Computed values

compound  symmetry  method  result
Zn$_2$Ca$_3$  #71  r²SCAN  V$_{zz}$(Zn) 2.51 ×10²¹ V/m²; EFG asymmetry parameter η at the Zn site 0.53; magnitude of the Zn quadrupole coupling constant 7.41 MHz; highest Zn NQR frequency 2.12 MHz
MgZn2Ga2  I4/mmm  r²SCAN  L* 83; CIELAB red-green coordinate a* 5; b* value -1; CIELAB chroma C* 5